Computed values

Calculations on the band of the bend of OH bonded to Si (the higher in wavenumber of 2 such; one mode per cell) at the reacting site after the step O-HfCl3* + N2H4 → O-HfCl2(NHNH2)* + HCl (earlier: HfCl4 binds at O-H and loses Cl as HCl) on α-cristobalite SiO2(101) with a single-silanol density of 4.9 nm⁻² (cell covering 1.6 square nanometres) with r²SCAN+rVV10 (remark: not checked against measurements; the product may have lower forms) yield an IR intensity per cell with the field normal to the surface of 0.3 km/mol.